Formula & Space group & Functional & Shear elastic modulus [GPa] & Young's modulus of elasticity [GPa] \\
\hline
VW2Ir4Ga & Pmm2 & r²SCAN & 104 & 280 \\